Simulation summary

Crystal	Symmetry	Case	Method	Remark	Result
Tl₅ScS₄	C2/m	-	r²SCAN+rVV10	-	cell length a 17.68 angstrom; unit cell dimension b 3.895 angstrom; unit-cell parameter c 8.261 angstrom; mass density 7.340 g cm⁻³; ⟨dNN⟩ 2.748 angstrom; lattice parameter β (conventional cell) 108.1 degrees
Sn₃Ge₈C₃	Cm	neutral Ge interstitial, 42-atom simulation cell, with respect to the elemental phases	DFT-LDA	doubtful: it includes the strain energy of another functional's geometry	energy of formation 1.3 eV
Na4TlI5	Immm	(100) surface, 9.1 Å film	HSEsol	-	computed Eg 3.6 eV
SnTaSe₂	P6₃/mmc	-	DFT-LDA	doubtful	average DOS within approximately ±0.4 eV of the Fermi level 0.417 states/eV per atom
Hf2ZrS3Se3	P31m	sheet, 2 layers	HSEsol+SOC	-	computed Eg 1.2 eV
Al₃Ru₆Nb₂Ti	Immm	-	MACE-MPA-0 (machine-learned potential)	without LO-TO splitting	highest optical phonon frequency at Γ 334 cm-1
AlGa₂Mn₃	Cmmm	-	WC	-	average DOS within approximately ±0.2 eV of the Fermi level 0.511 states/eV per atom; near-EF spin polarization -31.89 %; maximum local spin moment 2.542 μB
Ni5Hg	Cmmm	-	GGA-PBEsol	-	average DOS within approximately ±0.4 eV of the Fermi level 1.493 states/eV per atom; near-EF spin polarization -50.30 %; polycrystalline shear modulus in the Voigt-Reuss-Hill approximation 72.53 GPa; VRH-averaged elastic modulus E 193.6 GPa; maximum local spin moment 0.527 μB; ν (Hill average) 0.335
In₈Pt₄Sr₃Ba	Cm	-	SevenNet-l3i5 (machine-learned potential)	-	formation energy per atom -0.7 eV atom⁻¹
Ti4WIn3	P4/mmm	-	HSE	-	average DOS within approximately ±0.4 eV of the Fermi level 0.519 states/eV per atom
MgTi2O5	C2/c	V substituting for Ti, 1 in 12	HSE	-	substitution energy 1.8 eV
CoNi₃	P6₃/mmc	-	r²SCAN	-	mass density 9.212 g cm⁻³; ⟨dNN⟩ 2.459 angstrom; cell length a 4.922 angstrom; unit-cell parameter c 4.038 angstrom; Co–neighbour distance averaged over the 12 closest atoms 2.465 angstrom